Relaxed structures from a DFT study of a Si vacancy near the interface of SiO2 on 4H-SiC(1-100)

They can include metastable forms and reference structures, such as a clean host or a free molecule. Learned potentials proposed many of the starting structures, and made any amorphous part.

A periodic cell (C160H8O138Si223, charge -1, net moment 3 μB), relaxed in HSE06:
529
Lattice="12.3112 10.0772 0 -12.3112 10.0772 0 -0.1149 0.7693 25.09" pbc="T T T"
Si -4.683 5.168 0.195
Si 4.533 5.28 0.188
C -4.542 7.074 0.206
C 7.77 7.073 0.21
C -7.699 7.194 0.166
C 1.495 7.185 0.249
C 4.614 7.194 0.165
H -9.269 10.03 0.189
H 3.042 10.029 0.185
Si -4.682 15.245 0.202
Si 4.53 15.358 0.186
Si 1.484 5.295 0.328
Si 1.482 15.371 0.332
C 1.495 17.261 0.254
Si -1.561 5.146 0.366
C -1.564 7.038 0.376
Si -1.559 15.223 0.373
C -1.564 17.115 0.382
Si 3.032 2.786 1.136
C -3.157 4.542 1.139
Si -9.249 7.763 1.144
Si -6.14 7.772 1.065
Si 3.063 7.763 1.142
Si 6.172 7.771 1.068
Si 3.031 12.863 1.133
C -3.156 14.619 1.144
C -6.232 14.655 1.064
C 6.078 14.655 1.059
Si -0.012 2.649 1.172
Si -3.122 2.697 1.241
C -0.009 4.536 1.181
C 3.039 4.68 1.195
Si -3.093 7.758 1.21
Si -0.027 7.761 1.194
Si 9.219 7.757 1.214
C -9.262 9.631 1.212
C -0.073 9.639 1.209
C 3.048 9.631 1.209
C -6.138 9.656 1.176
C -3.115 9.654 1.197
C 6.174 9.655 1.175
C 9.197 9.653 1.198
Si -0.014 12.727 1.175
Si -6.21 12.77 1.155
Si -3.123 12.775 1.245
Si 6.101 12.769 1.151
C -0.008 14.613 1.191
C 3.039 14.756 1.195
Si -0.026 17.837 1.199
C -0.072 19.715 1.211
C 1.534 2.087 2.039
Si -7.714 10.282 2.037
Si 4.597 10.28 2.034
C -7.756 12.18 2.015
C 1.533 12.165 2.039
C 4.554 12.18 2.011
C -1.564 2.081 2.082
Si -10.806 10.272 2.056
Si -4.642 10.269 2.106
Si -1.585 10.265 2.111
Si 1.504 10.272 2.053
Si 7.67 10.267 2.104
Si 10.727 10.264 2.111
C -4.674 12.164 2.081
C -1.565 12.159 2.086
C 7.637 12.164 2.077
Si -6.198 5.218 2.882
Si -3.13 5.213 2.923
Si 6.113 5.218 2.888
C -6.159 7.118 2.86
C -0.025 7.102 2.949
C 3.057 7.139 2.926
C 6.153 7.117 2.862
Si -3.129 15.29 2.93
C 3.057 17.217 2.928
Si -0.028 5.201 2.953
Si 3.048 5.252 2.96
C -3.102 7.109 2.956
Si -0.027 15.279 2.963
Si 3.048 15.33 2.959
C -3.1 17.186 2.96
C -0.023 17.179 2.955
Si -1.567 2.705 3.842
Si 1.516 2.708 3.823
C -4.666 4.595 3.805
C -1.585 4.592 3.817
C 1.508 4.597 3.837
C 4.589 4.602 3.813
Si -4.645 7.737 3.819
Si -1.563 7.733 3.843
Si 1.514 7.748 3.83
Si 7.667 7.736 3.822
Si -7.704 7.754 3.791
Si 4.607 7.752 3.793
C -10.808 9.636 3.83
C -7.712 9.642 3.813
C 1.502 9.637 3.826
C 4.598 9.642 3.81
Si -7.738 12.789 3.81
Si -4.659 12.786 3.842
Si -1.569 12.782 3.847
Si 1.516 12.785 3.822
Si 4.573 12.788 3.803
Si 7.654 12.784 3.836
C -4.663 14.673 3.809
C -1.583 14.67 3.828
C 1.514 14.675 3.848
C 4.588 14.679 3.809
Si -1.561 17.809 3.849
Si 1.516 17.825 3.834
C -4.641 9.625 3.856
C -1.574 9.622 3.862
C 7.672 9.624 3.855
C 10.739 9.621 3.864
Si -0.028 0.186 4.73
C -0.028 2.082 4.711
Si -9.26 10.263 4.707
Si -6.185 10.268 4.718
Si -3.107 10.262 4.744
Si -0.029 10.263 4.727
Si 3.05 10.262 4.703
Si 6.127 10.264 4.714
Si 9.205 10.259 4.742
C -9.265 12.158 4.704
C -6.197 12.16 4.699
C -3.111 12.159 4.727
C -0.027 12.16 4.712
C 3.046 12.159 4.7
C 6.114 12.159 4.691
C 9.202 12.157 4.72
Si -4.653 5.227 5.588
Si -1.579 5.226 5.596
Si 1.499 5.227 5.61
Si 4.587 5.226 5.597
C -7.712 7.124 5.575
C -4.644 7.118 5.591
C -1.569 7.117 5.61
C 1.507 7.123 5.605
C 4.598 7.125 5.575
C 7.67 7.119 5.593
Si -4.654 15.304 5.596
Si -1.579 15.303 5.61
Si 1.505 15.305 5.621
Si 4.589 15.306 5.586
C -1.565 17.193 5.617
C 1.512 17.198 5.612
Si -0.036 2.709 6.485
C -3.111 4.596 6.48
C -0.052 4.598 6.488
C 3.034 4.599 6.475
Si -6.177 7.747 6.475
Si -3.106 7.746 6.493
Si -0.033 7.743 6.502
Si 3.056 7.742 6.484
Si 6.134 7.744 6.479
C -9.265 9.628 6.481
C -6.178 9.631 6.483
C -3.101 9.635 6.508
C -0.032 9.632 6.496
C 3.045 9.633 6.475
C 6.132 9.634 6.48
C 9.213 9.632 6.508
Si -9.267 12.787 6.478
Si -6.192 12.788 6.472
Si -3.108 12.786 6.504
Si -0.036 12.785 6.486
Si 3.042 12.784 6.471
Si 6.124 12.783 6.459
Si 9.208 12.783 6.494
C -6.183 14.674 6.47
C -3.112 14.675 6.496
C -0.043 14.674 6.498
C 3.052 14.675 6.494
C 6.12 14.67 6.463
Si -3.106 17.82 6.498
Si -0.031 17.82 6.508
Si 3.059 17.82 6.486
C -0.031 19.708 6.5
C -7.723 12.142 7.327
C 4.587 12.159 7.319
C -1.563 2.089 7.394
C 1.494 2.079 7.353
Si -10.804 10.264 7.377
Si -7.722 10.26 7.355
Si -4.643 10.27 7.379
Si -1.561 10.268 7.397
Si 1.506 10.263 7.373
Si 4.588 10.264 7.35
Si 7.669 10.263 7.375
Si 10.75 10.268 7.399
C -4.653 12.164 7.366
C -1.561 12.166 7.394
C 1.496 12.158 7.353
C 7.662 12.157 7.35
C -6.168 7.117 8.241
C 6.148 7.12 8.24
Si 6.12 15.302 8.231
Si -3.108 5.229 8.261
Si -0.061 5.226 8.273
Si 3.036 5.228 8.278
C -3.106 7.123 8.265
C -0.045 7.12 8.28
C 3.053 7.122 8.258
Si -6.203 15.308 8.264
Si -3.115 15.308 8.283
Si -0.051 15.303 8.281
Si 3.054 15.301 8.281
C -3.102 17.2 8.273
C -0.038 17.195 8.288
C 3.063 17.195 8.269
C 4.571 4.547 8.997
Si 1.486 2.702 9.123
C -4.66 4.594 9.09
C 1.466 4.588 9.125
Si -7.688 7.737 9.141
Si 1.511 7.742 9.146
Si 4.619 7.72 9.135
Si -4.641 7.753 9.149
C -7.712 9.619 9.121
C -4.636 9.638 9.146
C 1.498 9.631 9.147
C 4.594 9.623 9.104
C 7.68 9.633 9.144
Si -7.725 12.792 9.091
Si -4.659 12.798 9.142
Si 1.486 12.774 9.122
Si 4.592 12.779 9.074
Si 7.661 12.783 9.119
C -4.663 14.684 9.14
C 1.489 14.665 9.144
Si -1.56 2.715 9.184
C -1.595 4.606 9.205
Si -1.583 7.747 9.18
Si 7.67 7.747 9.157
C -10.811 9.627 9.152
C -1.556 9.637 9.171
C 10.757 9.638 9.174
Si -1.56 12.791 9.183
C -1.581 14.683 9.206
C 4.607 14.67 9.161
Si -1.581 17.826 9.184
Si 1.513 17.821 9.152
C -9.266 12.114 9.901
C 3.051 12.123 9.9
C 6.108 12.143 9.95
Si -9.252 10.23 10.004
Si 3.061 10.221 10
Si -6.185 10.283 10.001
Si -3.095 10.273 10.041
Si 6.123 10.255 9.991
Si 9.216 10.274 10.044
C -6.205 12.17 9.993
C -3.115 12.154 10.01
C 9.193 12.157 10.014
C -0.017 2.098 10.101
Si -0.023 10.269 10.079
C -0.014 12.174 10.1
Si -0.021 20.35 10.081
Si -4.669 5.233 10.835
Si 1.467 5.232 10.891
C -7.644 7.111 10.922
C -4.634 7.132 10.929
C 1.506 7.124 10.914
C 7.69 7.146 10.943
C 4.671 7.273 10.91
Si -4.667 15.333 10.901
Si 1.487 15.311 10.912
C 1.521 17.201 10.927
Si -1.604 5.255 11.016
C -1.605 7.148 10.984
Si -1.577 15.33 11.009
Si 4.648 15.295 10.971
C -1.594 17.226 10.988
Si -9.269 12.798 11.586
Si 3.036 12.771 11.597
C 2.903 4.536 11.748
Si 3.111 7.673 11.749
Si 6.067 12.746 11.701
C 3.037 14.661 11.73
C -3.203 4.563 11.774
Si -6.136 7.806 11.822
Si -0.029 7.756 11.796
Si 6.175 7.787 11.837
C -9.232 9.566 11.784
C 3.065 9.569 11.78
C -6.172 9.677 11.757
C -3.085 9.686 11.828
C 6.145 9.681 11.763
C 9.227 9.697 11.835
Si -6.252 12.793 11.761
Si -3.092 12.755 11.777
Si 9.209 12.763 11.785
C -3.139 14.636 11.8
C 6.203 14.621 11.843
Si -0.028 17.838 11.803
Si 3.114 17.775 11.765
Si -0.006 2.757 11.918
C -0.07 4.651 11.919
Si -3.136 7.814 11.862
C -0.02 9.622 11.874
Si -0.01 12.826 11.915
C -0.033 14.723 11.922
Si -3.131 17.899 11.869
C -0.014 19.701 11.876
C -5.862 14.557 12.051
C 1.616 2.042 12.647
Si -7.719 10.288 12.642
Si 4.586 10.27 12.633
C 1.615 12.127 12.641
C -7.805 12.17 12.587
C 4.513 12.165 12.576
C 7.604 12.198 12.629
C -1.574 2.089 12.702
Si -10.736 10.224 12.679
Si 1.57 10.22 12.674
Si -4.655 10.321 12.658
Si 7.651 10.331 12.667
C -4.676 12.178 12.659
C -1.568 12.156 12.7
Si -1.546 10.287 12.781
Si 10.769 10.297 12.78
O -3.625 4.94 13.129
O 3.285 6.935 13.209
O -3.403 14.939 13.213
O 3.286 16.998 13.216
O -0.073 7.102 13.298
O -0.075 17.174 13.303
Si 3.02 5.336 13.379
O -5.925 7.496 13.45
Si 2.99 15.409 13.432
O 6.392 7.497 13.471
O -3.34 7.558 13.493
Si 7.147 14.52 13.502
O -3.336 17.633 13.498
Si 0.11 5.507 13.602
Si -4.928 14.435 13.645
Si 0.085 15.581 13.608
H -1.639 2.479 13.726
H -1.648 12.549 13.722
O 2.113 2.511 13.933
O 2.121 12.604 13.922
O 7.31 12.912 13.865
H -7.681 9.825 14.044
H 4.62 9.829 14.043
O -4.821 12.815 13.962
Si -8.563 12.873 14.102
Si 3.76 12.854 14.104
O 1.594 5.262 14.164
O -10.571 9.699 14.206
O -4.698 9.714 14.174
O 1.723 9.72 14.21
O 7.623 9.721 14.182
O 1.569 15.328 14.181
O 4.023 4.412 14.285
Si -4.653 8.092 14.319
Si 7.666 8.094 14.33
O 3.998 14.478 14.308
O -1.488 9.834 14.36
O 10.839 9.838 14.356
O -5.69 5.113 14.839
O -0.889 5.1 14.811
O -0.9 15.165 14.816
O -5.468 15.147 14.964
O -8.13 12.177 15.473
O 4.191 12.167 15.475
Si 1.765 8.999 15.648
O 2.789 7.739 15.737
O 2.808 17.815 15.746
Si 1.779 19.076 15.653
O -4.655 7.821 15.915
O 7.688 7.825 15.93
Si -1.124 9.414 15.884
Si -1.099 19.508 15.88
O 0.239 8.532 15.956
O 0.253 18.608 15.957
Si -0.944 4.695 16.37
O 5.083 6.398 16.393
Si -0.989 14.749 16.37
Si -6.172 15.241 16.41
Si 6.113 15.232 16.366
O -1.262 3.11 16.461
O -7.219 6.412 16.468
O -1.292 13.162 16.455
O -2.352 8.674 16.598
O -2.33 18.788 16.605
O -10.007 10.096 16.736
O 2.295 10.094 16.732
Si -8.309 7.528 16.832
Si 4.003 7.515 16.798
O -0.806 10.688 16.808
O 11.553 10.713 16.781
Si -8.098 12.921 16.903
Si 4.193 12.916 16.907
O -6.801 13.853 16.944
O 5.477 13.869 16.957
O 2.984 3.87 17.119
O -2.158 5.453 17.102
O -7.67 9.024 17.09
O 4.638 9.016 17.059
O 2.944 13.925 17.102
O -2.238 15.494 17.056
O 0.474 4.939 17.152
O -4.863 5.243 17.22
Si -3.804 8.35 17.225
Si 8.539 8.365 17.237
O 0.422 14.996 17.17
O -4.969 15.418 17.434
Si -0.584 2.045 17.467
Si -0.618 12.105 17.474
O 0.962 2.437 17.722
Si 3.608 10.139 17.689
Si -8.702 10.154 17.704
O 0.931 12.493 17.72
Si 1.558 3.938 17.847
Si 1.523 13.995 17.846
O -8.109 11.648 17.912
O 4.19 11.639 17.909
Si -3.505 5.526 17.992
O -4.523 9.634 17.966
O 7.795 9.64 17.969
Si -3.515 15.627 18.042
O 3.3 7.09 18.202
O 3.27 17.19 18.222
O -3.646 7.133 18.32
O -3.564 17.244 18.346
O -1.252 2.136 18.928
O -1.275 12.223 18.939
O -3.436 4.367 19.143
O -9.106 9.609 19.178
O 3.215 9.585 19.162
O -3.39 14.453 19.175
O 1.824 4.339 19.387
O 1.81 14.4 19.381
Si 3.354 8.01 19.535
Si -4.291 10.208 19.5
Si 8.017 10.209 19.505
Si -8.968 8.034 19.553
O -2.722 9.794 19.64
O 9.588 9.806 19.65
O -4.417 11.871 19.782
O 7.883 11.87 19.786
O -7.495 7.788 20.157
O 4.82 7.77 20.156
Si -3.748 13.333 20.324
Si 8.554 13.335 20.31
O 2.09 7.621 20.437
O -0.607 8.175 20.357
O -0.608 18.259 20.366
Si -1.026 2.174 20.529
O -5.3 9.325 20.471
O 7.008 9.32 20.471
Si -1.031 12.248 20.538
O 2.087 17.718 20.463
Si -1.634 9.383 20.756
Si -1.637 19.468 20.764
Si 1.214 4.35 20.88
Si 1.207 14.426 20.878
O 0.197 3.102 21.017
O 0.19 13.179 21.024
O -2.406 2.807 21.081
O 0.409 5.754 21.062
Si 0.629 7.36 21.065
Si -6.204 8.082 21.075
Si 6.108 8.074 21.074
O -0.774 10.731 21.052
O 11.532 10.739 21.061
O -2.408 12.867 21.109
O 0.409 15.834 21.054
Si 0.623 17.442 21.075
O -5.383 6.689 21.255
O 6.935 6.687 21.258
O -4.527 14.266 21.44
O 7.784 14.271 21.431
O 2.435 4.151 21.959
O -2.621 8.976 21.959
O 9.687 8.976 21.965
O 2.43 14.232 21.957
Si -4.514 5.656 22.168
Si -4.512 15.729 22.175
O -3.076 6.433 22.356
O -3.073 16.507 22.364
O -6.824 8.363 22.534
O 5.486 8.357 22.532
O 0.649 7.911 22.57
O 0.639 17.98 22.584
Si -2.932 7.893 23.081
O -9.372 8.982 23.141
O 2.941 8.987 23.14
Si -2.932 17.968 23.086
Si 2.744 4.513 23.507
Si 2.739 14.592 23.506
Si -7.834 8.939 23.63
Si 4.479 8.937 23.629
O -4.996 5.474 23.719
Si 1.412 8.8 23.66
O -11.547 10.303 23.705
O 0.763 10.306 23.704
O -4.994 15.549 23.725
Si 1.41 18.873 23.665
O 4.093 5.422 23.768
O -7.339 10.5 23.759
O 4.976 10.498 23.756
O 4.088 15.502 23.766
O 1.461 5.426 23.92
O -4.303 8.24 23.923
O 8.007 8.237 23.927
O -1.818 10.949 23.915
O 10.495 10.947 23.916
O -4.662 10.981 23.883
O 7.652 10.978 23.883
O 1.455 15.502 23.923
H -1.628 5.503 24.044
O -1.659 8.112 24.061
H -1.622 15.578 24.051
O -1.66 18.19 24.067
Si -0.328 1.037 24.587
O 2.86 3.268 24.579
Si -0.33 11.116 24.586
Si -6.135 11.199 24.578
Si 6.178 11.196 24.576
Si -3.24 11.287 24.626
Si 9.073 11.285 24.626
O 2.858 13.346 24.577
O -0.092 2.653 24.784
O -0.095 12.732 24.786
O -6.348 12.805 24.766
O 5.964 12.803 24.763
O -3.228 12.906 24.834
O 9.084 12.905 24.831
